According to r2SCAN, a cadmium dopant on an indium site (9-fold site) in In3Sr2 (C2/m) (1/18 substitution) has a mean density of states in a window of roughly ±0.4 eV centred on E_F of 0.678 states/eV per atom.
At the HISS level, AlTi6As2 (P31m) shows a mean density of states in a window of roughly ±0.4 eV centred on E_F of 0.289 states/eV per atom.